With GGA-PBEsol, we obtain for Ca3Pd4Ge4 (Immm) a bulk modulus B_0 of 99 GPa.